Calculated properties

ordered Hf₀.₂₅Ti₀.₇₅O₂ (P2/c), ordered P2/c structure with 25% unlike-atom pairs | HSE03 (remark: doubtful: it includes the strain energy of another functional's geometry) | total-energy difference E − E(ordered C222) -1.466 meV atom⁻¹